DFT results

wurtzite-kesterite Cu2ZnGeO4(010)
functional: r²SCAN
surface formation energy: 0.68 J/m^2

MgZnAlO2(BO3) [Pbam, #55], (101) facet
functional: r²SCAN
surface formation energy: 1.29 J/m^2